compound; case; method; remark; E_mix (reference: WTe2 and WSe2 sheets of the same type) [meV/atom]
ordered WTe0.25Se1.75; nanosheet; PBE; doubtful: it includes the strain energy of another functional's geometry; 5.500
SeTeW; nanosheet; LDA; -; -14.37
ordered WTe1.25Se0.75; nanosheet; PBEsol; doubtful: the cell and its end members may not have kept one structure; 10.97
Se4Te2W3; nanosheet; HSE06+D3(BJ)-ATM; doubtful: it includes the strain energy of another functional's geometry; 8.863